Calculated properties

| Crystal | Case | Theory | Remark | Switching barrier [meV per formula unit] |
|---|---|---|---|---|
| wurtzite-structure Al₀.₇₅Sc₀.₂₅N with 8.33% of its cation sites occupied by Y | (0001) film under 0% biaxial strain, one quasirandom Al₃₂Sc₁₂Y₄N₄₈ supercell, lowest of the unconstrained polarization-reversal paths found, 48 f.u. reversed | LDA | not checked against measurements | 64.8 |
| wurtzite-structure ZnO with 4.17% of its cation sites occupied by Ca | zero external stress, single Zn₄₆Ca₂O₄₈ SQS cell, lowest-lying free (unconstrained) switching path found, 48-f.u. cell | HSE06 on r²SCAN+rVV10 geometries | not checked against measurements | 49.6 |